Calculated properties

r²SCAN+rVV10 predicts that the band of the umbrella of SiH3 bonded to Ge (one mode per cell) at the reacting site after the step SiH3CH3(g) → SiH3* + CH3* (at the two atoms of one dimer (bare Ge and bare Ge)) on Si(001)-2×1 with adsorbed H on all spectator sites (computational cell 2.4 nm² in area) (remark: not checked against measurements; this method's intensities are noisy on Si and Ge, and weak ones by twofold or more; the product may have lower forms) has an integrated IR absorption intensity per cell, polarised along the surface normal of 130 km/mol.